| Compound | System | Theory | Remark | Calculated gap of the cell at Γ (before the molecule comes) [eV] | Calculated gap of the cell at Γ (with the molecule beside it, before it reacts) [eV] | Calculated gap of the cell at Γ (in the product) [eV] |
|---|---|---|---|---|---|---|
| a-SiCN:H with 39 at.% H (modeled as Si36N22C28H54) | reaction Si-N + HF → Si-F + H-N of one molecule with one Si-N bond, single representative site, Si-N length 1.72 Å, attacked Si coordination 3 N + 1 C, leaving N coordination 1 H + 2 Si, angles at N of 118 and 128 deg to the bond | PBE0-D3(BJ) on r²SCAN+rVV10 geometries | the glass is a bond-switching model | 5.67 | 5.70 | 5.74 |